{"compound": "molybdenum aluminum boride MoAlB4", "space_group": "P6/mmm", "method": "DFT-PBEsol", "elastic constant C33 [GPa]": 435.9, "elastic constant C44 [GPa]": 77.66, "Poisson's ratio (Hill average)": 0.251, "longitudinal speed of sound in a polycrystal [km/s]": 8.947, "transverse speed of sound in a polycrystal [km/s]": 5.158, "elastic Debye temperature [K]": 834.4}
{"compound": "Al2Sc2Zr intermetallic", "space_group": "I4/mmm", "method": "DFT-PBEsol", "elastic constant C33 [GPa]": 113.5, "elastic constant C44 [GPa]": 65.00, "Drude plasma energy (mean over directions) [eV]": 4.720, "Drude plasma energy (in the basal plane) [eV]": 5.352, "Drude plasma energy (along c) [eV]": 3.090, "resistivity times mean free path, ρλ (mean over directions) [10⁻¹⁶ Ω m²]": 10.05}
{"compound": "indium gallium aluminum nitride InGa3Al2N6", "space_group": "P-4m2", "method": "DFT-PBEsol", "elastic constant C33 [GPa]": 252.7, "elastic constant C44 [GPa]": 133.6, "Poisson's ratio (Hill average)": 0.276, "Vickers hardness (empirical estimate) [GPa]": 14.47, "longitudinal speed of sound in a polycrystal [km/s]": 7.523, "transverse speed of sound in a polycrystal [km/s]": 4.184}
{"compound": "ScTiNi4Al2 intermetallic", "space_group": "P4/mmm", "method": "DFT-PBEsol", "elastic constant C33 [GPa]": 217.4, "elastic constant C44 [GPa]": 89.10, "Poisson's ratio (Hill average)": 0.310, "longitudinal speed of sound in a polycrystal [km/s]": 6.414, "transverse speed of sound in a polycrystal [km/s]": 3.368, "elastic Debye temperature [K]": 478.4}
{"compound": "strontium magnesium silver silicide SrMgAg2Si2", "space_group": "P-3m1", "method": "DFT-HSE06", "elastic constant C33 [GPa]": 86.75, "elastic constant C44 [GPa]": 27.24, "Poisson's ratio (Hill average)": 0.273, "longitudinal speed of sound in a polycrystal [km/s]": 4.630, "transverse speed of sound in a polycrystal [km/s]": 2.586, "elastic Debye temperature [K]": 311.3}
{"compound": "AlSc2In3N6", "space_group": "P3m1", "method": "DFT-PBEsol", "elastic constant C33 [GPa]": 392.5, "elastic constant C44 [GPa]": 100.9, "Poisson's ratio (Hill average)": 0.259, "longitudinal speed of sound in a polycrystal [km/s]": 7.309, "transverse speed of sound in a polycrystal [km/s]": 4.166, "elastic Debye temperature [K]": 612.7}
{"compound": "LaYGa2In2", "space_group": "P-3m1", "method": "DFT-PBEsol", "elastic constant C33 [GPa]": 50.55, "elastic constant C44 [GPa]": 60.36, "Drude plasma energy (mean over directions) [eV]": 4.141, "Drude plasma energy (in the basal plane) [eV]": 3.813, "Drude plasma energy (along c) [eV]": 4.731, "resistivity times mean free path, ρλ (mean over directions) [10⁻¹⁶ Ω m²]": 16.98}
{"compound": "BaCu2P2", "space_group": "I4/mmm", "method": "DFT-PBEsol", "elastic constant C33 [GPa]": 81.60, "elastic constant C44 [GPa]": 53.10, "Poisson's ratio (Hill average)": 0.269, "longitudinal speed of sound in a polycrystal [km/s]": 4.688, "transverse speed of sound in a polycrystal [km/s]": 2.637, "elastic Debye temperature [K]": 330.9}
{"compound": "Sr2Ag8ZnHg intermetallic", "space_group": "P-6m2", "method": "DFT-PBEsol", "elastic constant C33 [GPa]": 130.8, "elastic constant C44 [GPa]": 26.93, "highest zone-centre vibration of the computed cell [cm⁻¹]": 216.5, "energy of mixing from SrAg4Zn and SrAg4Hg in the P-6m2 structure [meV/atom]": 1.282, "Poisson's ratio (Hill average)": 0.332, "longitudinal speed of sound in a polycrystal [km/s]": 3.616}
{"compound": "BaNiBr6", "space_group": "R-3m", "method": "DFT-PBEsol", "elastic constant C33 [GPa]": 61.82, "elastic constant C44 [GPa]": 16.38, "Poisson's ratio (Hill average)": 0.295, "longitudinal speed of sound in a polycrystal [km/s]": 2.790, "transverse speed of sound in a polycrystal [km/s]": 1.504, "elastic Debye temperature [K]": 165.7}
{"compound": "Ag2CdSiSe4", "space_group": "I-42m", "method": "DFT-PBEsol", "elastic constant C33 [GPa]": 72.51, "elastic constant C44 [GPa]": 20.26, "Poisson's ratio (Hill average)": 0.378, "longitudinal speed of sound in a polycrystal [km/s]": 3.758, "transverse speed of sound in a polycrystal [km/s]": 1.663, "elastic Debye temperature [K]": 191.2}
{"compound": "Rb4PI", "space_group": "R-3m", "method": "DFT-PBEsol", "elastic constant C33 [GPa]": 11.93, "elastic constant C44 [GPa]": 4.82, "Poisson's ratio (Hill average)": 0.290, "longitudinal speed of sound in a polycrystal [km/s]": 2.316, "transverse speed of sound in a polycrystal [km/s]": 1.260, "elastic Debye temperature [K]": 114.8}
{"compound": "Ti4WRu3 intermetallic", "space_group": "I4/mmm", "method": "DFT-PBEsol", "elastic constant C33 [GPa]": 388.3, "elastic constant C44 [GPa]": 74.82, "Poisson's ratio (Hill average)": 0.320, "longitudinal speed of sound in a polycrystal [km/s]": 5.959, "transverse speed of sound in a polycrystal [km/s]": 3.065, "elastic Debye temperature [K]": 419.4}
{"compound": "Ta3Mo2Rh intermetallic", "space_group": "P4/mmm", "method": "DFT-PBEsol", "elastic constant C33 [GPa]": 410.9, "elastic constant C44 [GPa]": 58.12, "Drude plasma energy (mean over directions) [eV]": 4.382, "Drude plasma energy (in the basal plane) [eV]": 4.692, "Drude plasma energy (along c) [eV]": 3.684, "resistivity times mean free path, ρλ (mean over directions) [10⁻¹⁶ Ω m²]": 12.46}
{"compound": "TiSi2Se6", "space_group": "P-31m", "method": "DFT-PBEsol", "elastic constant C33 [GPa]": 113.9, "elastic constant C44 [GPa]": 46.86, "Poisson's ratio (Hill average)": 0.294, "longitudinal speed of sound in a polycrystal [km/s]": 5.164, "transverse speed of sound in a polycrystal [km/s]": 2.791, "elastic Debye temperature [K]": 340.9}
{"compound": "Ti2HfRh3", "space_group": "P4/mmm", "method": "DFT-PBEsol", "elastic constant C33 [GPa]": 304.8, "elastic constant C44 [GPa]": 55.42, "Drude plasma energy (mean over directions) [eV]": 3.929, "Drude plasma energy (in the basal plane) [eV]": 4.368, "Drude plasma energy (along c) [eV]": 2.854, "resistivity times mean free path, ρλ (mean over directions) [10⁻¹⁶ Ω m²]": 11.75}